First-principles data

gas-phase ion-pair formation e⁻ + MoF5(SMe) → MoF4(SMe)⁺ + F⁻ + e⁻ | ωB97M-V//ωB97X-D3(BJ) (remark: not checked against measurements) | 0 K thermochemical threshold energy: 8.96 eV
gas-phase dissociative ionization e⁻ + BCl(NMe2) → B(NMe2) + Cl⁺ + 2 e⁻ | CCSD(T)//ωB97X-D3(BJ) (remark: not checked against measurements) | 0 K thermochemical threshold energy: 16.54 eV
gas-phase dissociative electron attachment e⁻ + CH2C≡CH → CH2C⁻ + CH, parent molecule: propargyl radical | CCSD(T)//ωB97X-D3(BJ) (remark: not checked against measurements) | 0 K thermochemical threshold energy: 6.16 eV
gas-phase dissociative ionization e⁻ + ReO3Me → ReO3⁺ + CH3 + 2 e⁻ | PBE0-D3(BJ)//ωB97X-D3(BJ) (remark: not checked against measurements) | 0 K thermochemical threshold energy: 14.08 eV
dissociative electron ionisation of an isolated SnF4(CO) molecule into SnF3(CO)⁺, atomic fluorine and 2 outgoing electrons | r²SCAN-D4//ωB97X-D3(BJ) (remark: not checked against measurements) | 0 K thermochemical threshold energy: 13.46 eV
gas-phase dissociative ionization e⁻ + TeMe(SMe) → Te(SMe)⁺ + CH3 + 2 e⁻ | CCSD(T)//ωB97X-D3(BJ) (remark: not checked against measurements; a ground state's spin is unsure) | 0 K thermochemical threshold energy: 10.33 eV
CHClCCl + Cl⁻ channel of DEA to gaseous C2HCl3, parent molecule: trichloroethylene | r²SCAN-D4//ωB97X-D3(BJ) (remark: not checked against measurements) | 0 K thermochemical threshold energy: 0.09 eV
the gas-phase ion-pair formation e⁻ + MoCp2Me2 → MoCpMe2⁺ + Cp⁻ + e⁻ | ωB97M-V//ωB97X-D3(BJ) (remark: not checked against measurements; a ground state's spin is unsure) | 0 K thermochemical threshold energy: 8.08 eV
gas-phase ion-pair formation e⁻ + MeNHNH2 → CH3NNH2⁺ + H⁻ + e⁻, parent molecule: methylhydrazine | CCSD(T)//ωB97X-D3(BJ) (remark: not checked against measurements) | 0 K thermochemical threshold energy: 9.60 eV
gas-phase dissociative electron attachment e⁻ + Pd(allyl)(OH) → Pd(allyl)⁻ (rearranged) + OH | r²SCAN-D4//ωB97X-D3(BJ) (remark: not checked against measurements) | 0 K thermochemical threshold energy: 2.60 eV
gas-phase electron-impact dissociative ionization GeCl3(O2CH) + e⁻ → Cl⁺ + GeCl2(O2CH) + 2e⁻ | ωB97M-V//ωB97X-D3(BJ) (remark: not checked against measurements) | 0 K thermochemical threshold energy: 16.76 eV
the gas-phase dissociative ionization e⁻ + HfF3Cl → HfF3⁺ + Cl + 2 e⁻ | B2GP-PLYP-D3(BJ)//ωB97X-D3(BJ) (remark: not checked against measurements) | 0 K thermochemical threshold energy: 13.35 eV
the gas-phase dissociative electron attachment e⁻ + Ta(NH2)3 → Ta(NH2)2 + NH2⁻ | B2GP-PLYP-D3(BJ)//ωB97X-D3(BJ) (remark: not checked against measurements) | 0 K thermochemical threshold energy: 3.68 eV
the gas-phase dissociative ionization e⁻ + Al(iBu) → Al + iBu⁺ (rearranged) + 2 e⁻ | r²SCAN-D4//ωB97X-D3(BJ) (remark: not checked against measurements) | 0 K thermochemical threshold energy: 9.01 eV
dissociative electron ionisation of an isolated GeF3Br molecule into GeF3⁺, atomic bromine and 2 outgoing electrons | CCSD(T)//ωB97X-D3(BJ) (remark: not checked against measurements) | 0 K thermochemical threshold energy: 13.49 eV
gas-phase electron-impact dissociative ionization HCNH + e⁻ → H⁺ + HCN + 2e⁻, parent molecule: iminomethyl radical | ωB97M-V//ωB97X-D3(BJ) (remark: not checked against measurements) | 0 K thermochemical threshold energy: 14.24 eV
the gas-phase dissociative electron attachment e⁻ + V(O)Me → VMe + O⁻ | ωB97M-V//ωB97X-D3(BJ) (remark: not checked against measurements; unsure, as CCSD(T) disagrees) | 0 K thermochemical threshold energy: 4.77 eV
gas-phase ion-pair formation e⁻ + AlMe(vinyl) → AlMe⁺ + C2H3⁻ + e⁻ | CCSD(T)//ωB97X-D3(BJ) (remark: not checked against measurements) | 0 K thermochemical threshold energy: 9.38 eV
the gas-phase ion-pair formation e⁻ + GeH3Br → GeH3⁺ + Br⁻ + e⁻ | PBE0-D3(BJ)//ωB97X-D3(BJ) (remark: not checked against measurements) | 0 K thermochemical threshold energy: 8.25 eV
gas-phase electron-impact dissociative ionization SiHClI2 + e⁻ → I⁺ + SiHClI + 2e⁻ | ωB97M-V//ωB97X-D3(BJ) (remark: not checked against measurements) | 0 K thermochemical threshold energy: 13.35 eV
gas-phase dissociative electron attachment e⁻ + Te(NMe2)(OH) → Te(NMe2)⁻ + OH | CCSD(T)//ωB97X-D3(BJ) (remark: not checked against measurements) | 0 K thermochemical threshold energy: 1.12 eV
dissociative electron ionisation of an isolated SnCl2I molecule into SnClI⁺, atomic chlorine and 2 outgoing electrons | r²SCAN-D4//ωB97X-D3(BJ) (remark: not checked against measurements) | 0 K thermochemical threshold energy: 11.28 eV
gas-phase electron-impact dissociative ionization MoOBr2 + e⁻ → O⁺ + MoBr2 + 2e⁻ | ωB97M-V//ωB97X-D3(BJ) (remark: not checked against measurements) | 0 K thermochemical threshold energy: 20.28 eV
gas-phase dissociative electron attachment e⁻ + Mo(MeCp)(CO)2 → Mo(CO)2 + MeCp⁻ | ωB97M-V//ωB97X-D3(BJ) (remark: not checked against measurements; a ground state's spin is unsure) | 0 K thermochemical threshold energy: 2.85 eV